According to r2SCAN+rVV10 shifted to the HSE06 gap, K2ZnTiSe4 [I-4] has a calculated absorption onset energy minus bandgap of 0.21 eV, an energy at which direct absorption first reaches 10 per micrometre of 2.78 eV, an optical absorption coefficient for vertical transitions at a wavelength of 589 nm of 0.00 per μm and an ideal solar cell efficiency η (thickness L = 0.5 μm, direct absorption) of 11.3 %.
According to r2SCAN+rVV10 shifted to the HSE06 gap, Rb2AgSbS4 [P2_1/c] has a calculated absorption onset energy minus bandgap of 0.10 eV, an energy at which direct absorption first reaches 10 per micrometre of 3.05 eV, an optical absorption coefficient for vertical transitions at a wavelength of 589 nm of 0.00 per μm and an ideal solar cell efficiency η (thickness L = 0.5 μm, direct absorption) of 8.6 %.
At the r2SCAN shifted to the HSE06 gap level, BiGa2IrO8 [Cmmm] shows a calculated absorption onset energy minus bandgap of 0.32 eV, an energy at which direct absorption first reaches 10 per micrometre of 2.27 eV, an optical absorption coefficient for vertical transitions at a wavelength of 589 nm of 1.2 per μm and an ideal solar cell efficiency η (thickness L = 0.5 μm, direct absorption) of 20.2 %.
According to r2SCAN shifted to the HSE06 gap, YCuSnS3 [Ama2] has a calculated absorption onset energy minus bandgap of 0.52 eV, an energy at which direct absorption first reaches 10 per micrometre of 3.14 eV, an optical absorption coefficient for vertical transitions at a wavelength of 589 nm of 0.00 per μm and an ideal solar cell efficiency η (thickness L = 0.5 μm, direct absorption) of 8.9 %.
According to r2SCAN+rVV10 shifted to the HSE06 gap, Pb3Te2I2 [C2/m] has a calculated absorption onset energy minus bandgap of 0.15 eV and an energy at which direct absorption first reaches 10 per micrometre of 2.14 eV.
According to r2SCAN shifted to the HSE06 gap, KNa3RuO5 [C2/m] has a calculated absorption onset energy minus bandgap of 0.04 eV, an energy at which direct absorption first reaches 10 per micrometre of 2.78 eV, an optical absorption coefficient for vertical transitions at a wavelength of 589 nm of 0.00 per μm and an ideal solar cell efficiency η (thickness L = 0.5 μm, direct absorption) of 8.5 %.
According to r2SCAN+U+rVV10 shifted to the HSE06 gap, Tl2LaMnBr8 [P-1] has a calculated absorption onset energy minus bandgap of 0.23 eV, an energy at which direct absorption first reaches 10 per micrometre of 1.17 eV, an optical absorption coefficient for vertical transitions at a wavelength of 589 nm of 9.0 per μm and an ideal solar cell efficiency η (thickness L = 0.5 μm, direct absorption) of 21.2 %.
At the r2SCAN+rVV10 shifted to the HSE06 gap level, K2HgTeSe [P2_1/m] shows a calculated absorption onset energy minus bandgap of 0.12 eV, an energy at which direct absorption first reaches 10 per micrometre of 2.28 eV, an optical absorption coefficient for vertical transitions at a wavelength of 589 nm of 7.1 per μm and an ideal solar cell efficiency η (thickness L = 0.5 μm, direct absorption) of 26.4 %.
According to r2SCAN+rVV10 shifted to the HSE06 gap, K2NpSe3 [C2/m] has a calculated absorption onset energy minus bandgap of 0.02 eV, an energy at which direct absorption first reaches 10 per micrometre of 3.01 eV, an optical absorption coefficient for vertical transitions at a wavelength of 589 nm of 0.00 per μm and an ideal solar cell efficiency η (thickness L = 0.5 μm, direct absorption) of 12.0 %.
According to r2SCAN+rVV10 shifted to the HSE06 gap, K2Sm2NpSe6 [C2/m] (remark: 4f levels left out) has a calculated absorption onset energy minus bandgap of 0.18 eV, an energy at which direct absorption first reaches 10 per micrometre of 3.04 eV, an optical absorption coefficient for vertical transitions at a wavelength of 589 nm of 0.00 per μm and an ideal solar cell efficiency η (thickness L = 0.5 μm, direct absorption) of 9.5 %.
At the r2SCAN shifted to the HSE06 gap level, Ba3NdRu2O9 [P6_3/mmc] (remark: 4f levels left out) shows a calculated absorption onset energy minus bandgap of 0.27 eV, an energy at which direct absorption first reaches 10 per micrometre of 1.96 eV, an optical absorption coefficient for vertical transitions at a wavelength of 589 nm of 9.9 per μm and an ideal solar cell efficiency η (thickness L = 0.5 μm, direct absorption) of 21.8 %.
According to r2SCAN+rVV10 shifted to the HSE06 gap, AgScSnSe3 [Pnma] has a calculated absorption onset energy minus bandgap of 0.41 eV, an energy at which direct absorption first reaches 10 per micrometre of 2.01 eV, an optical absorption coefficient for vertical transitions at a wavelength of 589 nm of 20 per μm and an ideal solar cell efficiency η (thickness L = 0.5 μm, direct absorption) of 20.8 %.